bare ruthenium(0001), reaction Hf(NMe2)4 → Hf(NMe2)3* + NMe2* (Hf(NMe2)4 = tetrakis(dimethylamido)hafnium) at a full inhibitor layer of butanal (bound by butanal → C4H7O* + ½ H2; 3.8 per nm²), 1.57 nm² cell
functional: optB88-vdW//r²SCAN+rVV10
remark: not checked against measurements; the inhibitors move aside, over an unknown barrier
ΔE‡ relative to the separated reactants: 1.56 eV
reaction barrier from the adsorbed state: 2.50 eV
transition-state destabilization by the inhibitor (positive if raised), inhibited minus uninhibited surface at their respective best sites: 4.12 eV
reaction energy from the separated reactants to the adsorbed products: 0.97 eV

electron-induced dipolar dissociation of gaseous SiClI₂ into Cl⁻ and SiI₂⁺
functional: CCSD(T)//ωB97X-D3(BJ)
remark: not checked against measurements
thermochemical threshold at 0 K: 8.04 eV

a shorted capacitor of polar (Pca21) Hf0.5Zr0.5O2 (001) between Mo(110) electrodes, 8 cation planes thick, ordered alloy, bcc Mo strained to fit the film, abrupt single-domain model, polarization counted from cubic fluorite, with La in place of all the outermost cations and 1/2 O removed for each outermost cation at its top interface, polarized away from the top interface
functional: r²SCAN+rVV10
remark: the same calculation in HSE06 missed its lab check
φBn at the interface where P points from the electrode into the film: 2.24 eV
n-type SBH (polarization into the interface): 1.44 eV
depth of the valence-band maximum below the electrode Fermi level (P away from the interface): 2.36 eV
hole barrier Φh at the interface with positive bound polarization charge: 3.16 eV

the reactant complex of the gas-phase protolysis WF6 + N2H4 → W(NH2NH)F5 + HF, singlet
functional: PBE0-D3(BJ)//ωB97X-D3(BJ)
remark: not checked against measurements
298 K enthalpy referenced to the isolated reactants: -60.7 kJ/mol

polar orthorhombic (Pca21) HfO₂ with Al on 12.5% of the cation sites and compensating vacancies on 3.12% of the O sites, (111) film at 0% biaxial strain, one quasi-random Hf28Al4O62 cell, single domain, axis 1 the long one and 3 along the polarization as counted from fluorite
functional: DFT (LDA)
remark: not checked against measurements; a more distorted form of the stress-free polar phase is lower
C11: 312 GPa
C22: 375 GPa
C33: 363 GPa
C23: 127 GPa
C13: 95 GPa
C12: 127 GPa

ZnGaInO₄ (P2/m), V_Zn, with its cations ordered, net spin 0 μB at charge 0 and 1 μB at charge -1, in a metastable form at charge 0
functional: HISS
remark: one charge is never the lowest (negative U); may be a broken-symmetry spin state; such values missed their lab check
luminescence band width at 0 K for capture of an electron by the defect with charge 0: 0.51 eV

the gas-phase dissociation CuCl(NH3)⁻ → Cu(NH3) + Cl⁻
functional: ωB97M-V//ωB97X-D3(BJ)
remark: not checked against measurements
dissociation energy at 0 K: 1.63 eV

intact Zn–O bond near the amorphous HfO₂/amorphous InGaZn₄O₇ interface, 1.9 Å into the amorphous InGaZn4O7 from interface 2, total charge 0, reaction: Zn-O + H2O → Zn-OH + H-O
functional: hybrid DFT (HSE06)
remark: one path at one site in one model; not checked against measurements
energy of the initial state with respect to the neutral site plus free H₂O: -0.26 eV
ETS relative to neutral site + H₂O(g): 0.57 eV
EFS relative to neutral site + H₂O(g): 0.21 eV

near-interface N-Si2 dangling bond in the Si₃N₄/Si(001) system, 4.1 Å into the amorphous Si3N4 from interface 2, total charge 0, reaction: N• + H2 → N-H + H
functional: hybrid DFT (HSE06)
remark: one path at one site in one model; the start was held apart, and is no minimum; the H2 is bound to the site; the released atom ends up bonded, not free; a doubtful saddle; no saddle lies above both ends; a carrier stays in the bands, so the reacting atoms have another charge; not checked against measurements
forward reaction barrier: 0.00 eV

polar orthorhombic (Pca21) Hf₀.₅Zr₀.₅O₂ with Be on 3.12% of the cation sites and compensating vacancies on 1.56% of the O sites, (001) film at 0% biaxial strain, one quasi-random Zr16Hf15BeO63 cell
functional: r²SCAN+rVV10
remark: not checked against measurements
one third of the trace of the static dielectric tensor at fixed strain: 22.6
static dielectric constant normal to the film at fixed strain: 24.1
direction-averaged optical permittivity: 4.81
static relative permittivity εr along the long axis a at constant strain: 19.4
κ along b (static, fixed strain): 24.1
κ along the polar axis c (static, fixed strain): 24.1

H₂O₂ adsorbed on the hydroxylated α-Al₂O₃ (0001) surface (15.3 bridging OH nm⁻²), coverage 0.73 per nm², intact
functional: ωB97M-V//r²SCAN+rVV10
remark: not checked against measurements
E_ads (negative for stable adsorption): -0.73 eV

HF adsorbed on α-cristobalite SiO2(101) with 4.9 single silanols per nm², coverage 0.61 per nm², intact
functional: CCSD(T)-corrected RPA+rSE//r²SCAN+rVV10
remark: not checked against measurements
E_ads (negative for stable adsorption): -0.62 eV

yttrium–xenon neutral-atom pair in isolation, lowest electronic state found, the interaction energy over the bare nuclei's repulsion
functional: scalar-relativistic r²SCAN
remark: not checked against measurements
interatomic screening function at 0.35 Å separation: 0.0951
interatomic screening function at 0.4 Å separation: 0.0745
interatomic screening function at 0.45 Å separation: 0.0600
interatomic screening function at 0.5 Å separation: 0.0496
interatomic screening function at 0.6 Å separation: 0.0346
interatomic screening function at 0.7 Å separation: 0.0239

reaction Mo((CH3)3CN)2(N(CH3)2)2* → Mo((CH3)3CN)2(CH3NCH2)(N(CH3)2)* + H* on Mo(110) precovered with 11.4 Si per nm², 1.75 nm² cell
functional: harmonic transition-state theory on rev-vdW-DF2
remark: this method missed its lab check on clean surfaces' barriers; the surface itself rearranges; the barrier may be too high, as the path starts above the reactants' lowest state; may be too fast, as any rise to the separated fragments isn't counted
log₁₀ of the forward rate constant kf (s⁻¹) at 200 °C: 3.0
log₁₀ of the forward rate constant kf (s⁻¹) at 300 °C: 4.9
log₁₀ of the forward rate constant kf (s⁻¹) at 400 °C: 6.2

amorphous multicomponent oxide with In, Ga and Zn cations in a mole ratio of 4:2:3, O atom (neighbours Ga at 2.03 Å (which has 5 O), In at 2.07 Å (5 O), In at 2.16 Å (5 O)), defect-free, quenched sample 2, 1 eV broadening, energy scale calibrated to ZnO's measured peak
functional: r²SCAN with half a core hole
remark: not checked against measurements; a learned potential made the glass
O K-edge absorption cross section at the 1st of 4 peaks: 0.76 Mb
O K-edge XANES peak height (absolute cross section, 2nd of 4 peaks): 0.85 Mb
absolute height of the 3rd of 4 oxygen K-edge absorption peaks: 0.75 Mb
O K-edge XAS peak cross-section (peak 4 of 4): 0.86 Mb

bilayer of α-In2Se3-type Ga2S3 (fourfold side up) on α-In2Se3-type Ga2S3 (fourfold side down) sliding from AbBcA BaCcB to AbBcA CbAaC stacking, sites lettered from the bottom, anions in capitals
functional: DFT (LDA)
remark: not checked against measurements
a (fixed at the monolayer value): 3.554 Å
change in the vacuum-to-vacuum electric potential difference, top minus bottom: -89.7 mV
switchable 2D sheet polarization (half the size of the change in dipole per area normal to the plane): 0.397 pC/m
max. interlayer shear stress: 347 MPa
single-layer 2D elastic constant C11: 113.6 N/m
single-layer 2D elastic constant C12: 42.7 N/m